First-principles data

compound; space group; system; functional; remark; result
InGaPSb; Pmn2₁; -; r2SCAN meta-GGA; -; "density 5.206 g/cm³; mean distance to the nearest neighbour 2.496 Å; lattice constant a 4.213 Å; lattice constant b 8.600 Å; lattice constant c 5.939 Å; mean distance from the P site to its 4 nearest neighbours 2.471 Å"
Sr3Bi2Se6; R-3m; -; r2SCAN+D3(BJ); -; electron effective mass 0.29 electron masses
BaSr₂Ti₃O₉; P4/mmm; lattice fixed to that of BaSr₂Hf₃O₉; PBE0-1/3; -; calculated smallest direct gap 4.614 eV
MgCd₂HgTe₄; P3m1; -; HISS+SOC; -; electron effective mass 0.10 electron masses
alpha-VIr; Cmmm; uniaxially strained by -1% along [100]; r2SCAN meta-GGA; -; "longest distance from Ir to its first shell of neighbours 2.938 Å; mean transverse strain 0.338 %"
PdCd₂Ga; Fmmm; lattice fixed to that of PdAu₂Ga; DFT-LDA; -; density of states within about 0.4 eV of the Fermi level 0.333 states/eV per atom
Sn₇S₂Se₂Te₃; C2/m; -; DFT-LDA; -; formation energy -0.39 eV per atom
B2 CoGa; -; under biaxial strain of +3% in the (111) plane; r2SCAN meta-GGA; without LO-TO splitting; highest zone-center phonon 262 cm⁻¹